fluorinated m-HfO2(-111), F areal density 18.3 × 10¹⁴ cm⁻², ligand transfer F* + SiBr4 → Br* + SiFBr3, which hands Br to a top Hf atom (originally bonded to 5 F and 3 O), simulation cell with a 1.31 nm² cross-section parallel to the surface; ωB97M-V//r2SCAN+rVV10 (remark: not checked against measurements; the product has a lower form; the starting site has a lower form; the surface is metastable, as it has a lower form); overall reaction energy, separated reactants to separated products 1.04 eV; energy change on desorption of the gaseous product 1.05 eV
reaction MoH* + H* → Mo* + H2* on Mo/Si-terminated tetragonal MoSi2(110); r2SCAN+rVV10//rev-vdW-DF2 (remark: this method puts whole depositions too far uphill); reaction energy with each species adsorbed separately 0.19 eV
Cl-terminated Si(100)-(2×1) (one Cl per dimer atom), etch step (*Si)2(*SiCl)CCl → the surface without it + CCl2(g) (CCl2 leaving, with its neighbour's Cl; C in place of the reacting Si atom), computational cell spanning 1.18 nm² in the surface plane; HSE06-D3(BJ)//r2SCAN+rVV10 (remark: r2SCAN+rVV10 missed its lab check on desorption; for the first to leave a perfect terrace; other bonds change too); reaction energy to separated products 7.45 eV
amorphous GeS2, reaction S-S + H2O → S-OH + H-S of one molecule with one S-S bond, at one 2.02 Å bond picked as typical, with the attacked S bonded to 1 S and 1 Ge, and the leaving S to 1 S and 1 Ge at an angle of 105° to the bond; r2SCAN+rVV10 (remark: this method missed its lab check on reaction energies; a learned potential made the glass); energy of the product minus that of the free molecule plus the empty glass 0.65 eV
surface reaction Hf(NH2)Cl4(ads) → Hf(HCl)(NH)Cl3(ads) on HfN(100) with Hf/N termination; r2SCAN+rVV10//rev-vdW-DF2 (remark: this method puts whole depositions too far uphill); reaction energy with each species adsorbed separately 1.93 eV
NO(ad) → N(ad) + O(ad) on the Al-terminated D0₂₃ ZrAl3(110) slab; rev-vdW-DF2 (remark: not checked against measurements); reaction energy with each species adsorbed separately -3.43 eV
SiHCl3* → SiHCl2* + Cl* on Ni/Si-terminated NiSi(111) with 1.9 Cp/nm² preadsorbed, 1.54 nm² of surface per periodic cell; rev-vdW-DF2 (remark: not checked against measurements); reaction energy with each species adsorbed separately -1.61 eV
a-Al2O3 surface at a coverage of 7.2 F nm⁻², etch step *AlF2 + *O + HF(g) + H2O(g) → *AlF2-F + *O-H + H2O(g), where F is shared with Al (HF splitting its H-F bond over AlF2 and O, with H2O as the proton's relay), Al site, starting bond distances to F/F/O/O = 1.65/1.72/1.79/1.82 Å, 1.11 nm² cell; r2SCAN+rVV10 (remark: not checked against measurements; one patch of a glass that a learned potential made; one site of one small amorphous model; other bonds change too; the surface is metastable, as it has a lower form); overall reaction energy (isolated reactants to isolated products) -0.66 eV; overall reaction energy at the best site identified (reactants and products both separated) -2.09 eV; reaction energy before product desorption (relative to isolated reactants) -1.82 eV
the reaction HCOOH* → HCOO* + H* on Ru(10-15) precovered with 1.8 PhEt per nm², 1.69 nm² cell, PhEt: ethylbenzene; RPBE//rev-vdW-DF2 (remark: not checked against measurements; an adsorbed state may be short-lived); reaction energy with each species adsorbed separately -1.78 eV
splitting of CH2CCH* into CH2C* and CH* on the Ni2Al3(10-11) surface with aluminum as the outermost layer; optB88-vdW//rev-vdW-DF2 (remark: not checked against measurements); reaction energy with each species adsorbed separately -0.80 eV
surface dissociation step CH3CHCHC(CH3)O* + * → CH3CCHC(CH3)O* + H* on Co/Si-terminated CoSi2(110); rev-vdW-DF2 (remark: not checked against measurements); reaction energy with each species adsorbed separately 0.15 eV
reaction Cu(cod)* → Cu(cyclo[CH2CH2CHCHCH2CHCHCH])* + H* on Al/Cu-terminated η2-CuAl(001) (axes b < c < a), cod: 1,5-cyclooctadiene; RPBE//rev-vdW-DF2 (remark: this method puts whole depositions too far uphill); reaction energy with each species adsorbed separately 0.29 eV
the reaction CH3C(CH2)NH2* → CH2C(CH2)NH2* + H* on Al-terminated NiAl(100); r2SCAN+rVV10//rev-vdW-DF2 (remark: not checked against measurements); reaction energy with each species adsorbed separately 0.19 eV
uncovered rutile TiO2(110), reaction AlMe3 → AlMe2* + Me* (dissociative adsorption), cell cross-section 1.15 nm² parallel to the surface; RPBE//r2SCAN+rVV10 (remark: not checked against measurements; other bonds change too; sensitive to the slab's thickness); E(product) − E(separated reactants) 0.01 eV
the reaction SiH2I2* → SiH2I* + I* on Si/Ti-terminated Ti5Si3(0001); RPBE//rev-vdW-DF2 (remark: not checked against measurements; the program warned about an electronic state; an adsorbate has partly split); reaction energy with each species adsorbed separately -1.59 eV
dimerized Si0.5Ge0.5(100)-(2×1) with all dimer atoms singly capped by hydrogen, etch step (*GeH)(*Si)2SiH + F2(g) → (*GeH)(*Si)SiHF + *SiF (F2 breaking the Si-Si back bond), silicon atom with starting bonds of 1.49 Å to hydrogen, 2.35 and 2.36 Å to silicon and 2.46 Å to germanium, losing the 2.36 Å bond, 1.22 nm² simulation cell; RPBE//r2SCAN+rVV10 (remark: not checked against measurements; one random arrangement of the alloy); energy change on forming the product from the separated reactants -6.16 eV